A surface Ir atom (bonded to 9 Ir, and to Si of the adsorbate; level with the adsorbate-free surface's top heavy atom; one of 2 alike) beside the adsorbed product of the step SiH2Cl* → SiH2* + Cl* (earlier: SiH2Cl2 dissociates at its bond to Cl) on pristine iridium (111) substrate (adsorption density 0.98 nm⁻²) was studied in r2SCAN on r2SCAN+rVV10 geometries (remark: one H had left the Si atom beforehand, which the equation doesn't show; the product may have lower forms), where its Q_Bader of Ir (ground state) equals -0.48 e, its Q_Bader of Ir (final state, incl. core-hole charge) equals -0.58 e and its peak-to-peak variation of the initial-state iridium 4f7/2 shift among like atoms equals 0.07 eV.